{"formula": "HfZr2Zn3", "sg": "P4/mmm", "xc": "r²SCAN", "formation energy [eV per atom]": -0.30}
{"formula": "Hf1 N1 Zr2", "sg": "C2", "case": "ε_[100] = -0.5%, uniaxial", "xc": "GGA-PBEsol", "volume [Å³ per atom]": 17.5}